Computed values

- single In adatom on clean NiAl(110): transition-state theory on RPBE with r²SCAN+rVV10's prefactor (remark: the same calculation in r2SCAN+rVV10 missed its lab check on barriers) hop frequency per pathway in the second easiest direction at 25 °C 3.5e+07 s⁻¹, hop frequency per pathway in the second easiest direction at 100 °C 2.8e+08 s⁻¹, hop frequency per pathway in the second easiest direction at 250 °C 3e+09 s⁻¹, hop frequency per pathway in the second easiest direction at 400 °C 1.1e+10 s⁻¹
- single Ni atom adsorbed on Cu(110) at a biaxial strain of −1.5%: transition-state theory on RPBE with r²SCAN+rVV10's prefactor (remark: not checked against measurements) hop frequency per pathway in the second easiest direction at 25 °C 1.2e-12 s⁻¹, hop frequency per pathway in the second easiest direction at 100 °C 1.1e-07 s⁻¹, hop frequency per pathway in the second easiest direction at 250 °C 0.048 s⁻¹, hop frequency per pathway in the second easiest direction at 400 °C 64 s⁻¹
- fluorine adatom on rhodium (110): transition-state theory on PBEsol (remark: the same calculation in r2SCAN+rVV10 missed its lab check on barriers) hop frequency per pathway in the second easiest direction at 25 °C 9.2e+08 s⁻¹, hop frequency per pathway in the second easiest direction at 100 °C 4.8e+09 s⁻¹, hop frequency per pathway in the second easiest direction at 250 °C 3.2e+10 s⁻¹, hop frequency per pathway in the second easiest direction at 400 °C 9.1e+10 s⁻¹
- single O adatom on clean GaAs(110): transition-state theory on PBEsol with r²SCAN+rVV10's prefactor (remark: the same calculation in r2SCAN+rVV10 missed its lab check on barriers; the saddle lies beneath the surface) hop frequency per pathway in the second easiest direction at 25 °C 1.1e-17 s⁻¹, hop frequency per pathway in the second easiest direction at 100 °C 1.1e-11 s⁻¹, hop frequency per pathway in the second easiest direction at 250 °C 7.8e-05 s⁻¹, hop frequency per pathway in the second easiest direction at 400 °C 0.49 s⁻¹